Calculations on TiNH (F-43m, no. 216) with DFT-PBEsol yield a lowest zone-center optical phonon frequency (negative if imaginary) of -186.5 cm^-1.
Calculations on NiIn<sub>2</sub>SnBi (P3m1, no. 156) with DFT (r2SCAN) yield a lowest zone-center optical phonon frequency (negative if imaginary) of 53.61 cm^-1.